Simulation summary

Li2O (space group Fm-3m) / PET-MAD-S 1.6 (machine-learned potential) / mean lattice thermal conductivity at 300 K 27.59 W/(m K) / mean lattice thermal conductivity at 300 K with a single isotope of each element 29.00 W/(m K)
CaCdF4 (space group P4/mmm) / r2SCAN (remark: doubtful: two programs disagree under PBEsol) / mean lattice thermal conductivity at 300 K 4.599 W/(m K) / lattice thermal conductivity across the c axis at 300 K 4.772 W/(m K) / lattice thermal conductivity along the c axis at 300 K 4.253 W/(m K) / mean lattice thermal conductivity at 300 K with a single isotope of each element 4.614 W/(m K)
SnSi$_3$O$_8$ (space group Cmmm) / PET-MAD-S 1.6 (machine-learned potential) / mean lattice thermal conductivity at 300 K 22.81 W/(m K) / mean lattice thermal conductivity at 300 K with a single isotope of each element 23.56 W/(m K)
GaVO4 (space group Cmcm) / PET-OMAD-S (machine-learned potential) / mean lattice thermal conductivity at 300 K 11.04 W/(m K) / mean lattice thermal conductivity at 300 K with a single isotope of each element 11.11 W/(m K)
zinc-blende InSb (space group F-43m), at 1 GPa / PBEsol / mean lattice thermal conductivity at 300 K 13.98 W/(m K) / mean lattice thermal conductivity at 300 K with a single isotope of each element 14.07 W/(m K); vs experimental value: InSb (F-43m) at ambient pressure: thermal conductivity 0.166 W/(cm K), or 16.6 W/(m K) (298 K)
AlGaSb2 (space group P-4m2) / PET-OMat-S (machine-learned potential) / mean lattice thermal conductivity at 300 K 32.17 W/(m K) / lattice thermal conductivity across the c axis at 300 K 32.82 W/(m K) / lattice thermal conductivity along the c axis at 300 K 30.88 W/(m K) / mean lattice thermal conductivity at 300 K with a single isotope of each element 32.73 W/(m K)
Ag2ScAlO4 (space group P-6m2), 2 + 2 superlattice / PET-OMat-S+D3(BJ) (machine-learned potential) / mean lattice thermal conductivity at 300 K 17.56 W/(m K) / lattice thermal conductivity across the c axis at 300 K 16.85 W/(m K) / lattice thermal conductivity along the c axis at 300 K 18.97 W/(m K) / mean lattice thermal conductivity at 300 K with a single isotope of each element 17.68 W/(m K)
SiGe (space group Imm2) / PET-OMAD-S (machine-learned potential) / mean lattice thermal conductivity at 300 K 46.04 W/(m K) / mean lattice thermal conductivity at 300 K with a single isotope of each element 51.96 W/(m K)